Computed values

According to phonons alone in r²SCAN, at 300 K, orthorhombic YAlC (Cmcm) has an electron mean free path λ at 300 K (r2SCAN, with any SOC correction) of 20.3 nm and an intrinsic (phonon-limited) resistivity ρe-ph at T = 300 K (r²SCAN plus SOC correction, if any) of 22.11 μΩ·cm. At the phonons alone in r²SCAN, at 300 K level, rhombohedral Sr2CuSi (R3m) shows an electron mean free path λ at 300 K (r2SCAN, with any SOC correction) of 7.3 nm and a phonon-limited electrical resistivity at 300 K of 36.61 μΩ·cm.